## alpha-Al2O3 (space group R-3c), F on O's site next to a vacancy of Al, charge 0, spin 1, about C1 symmetry, nucleus: Al with 6 O at 1.84 to 2.00 Å, 1.87 Å from the atom with the most spin
HSE results
e²qQ/h of ²⁷Al: -2.12 MHz
EFG asymmetry parameter η: 0.45
∫(ρ↑ − ρ↓) dV over the atom's Voronoi cell: -0.004 electrons
l = 0 projected spin population in the atom's PAW sphere: -0.002 electrons
integrated p spin density inside the atomic PAW sphere: -0.004 electrons

## 2H-AlN, N vacancy defect (VN), charge +2, spin 1/2, about C3v symmetry, nucleus: Al with 3 N at 1.83 to 1.84 Å, with the most spin, mean of 3 alike
HSE results
e²qQ/h of ²⁷Al: 24.3 MHz
EFG asymmetry parameter η: 0.11
∫(ρ↑ − ρ↓) dV over the atom's Voronoi cell: 0.201 electrons
l = 0 projected spin population in the atom's PAW sphere: 0.006 electrons
integrated p spin density inside the atomic PAW sphere: 0.026 electrons
N$_{d}$↑ − N$_{d}$↓ in the atom's PAW sphere: 0.007 electrons